{"compound": "K2CuO2", "system": "(110) film, about 11 Å thick (on the ordered crystal's own axes), with Co for the outermost Cu", "method": "PBEsol", "net magnetic moment μ [Bohr magnetons per atom]": 0.40}
{"compound": "Ti3VO8", "space_group": "Immm", "system": "(001) surface, 9.7 Å film", "method": "PBEsol", "net magnetic moment μ [Bohr magnetons per atom]": 0.08}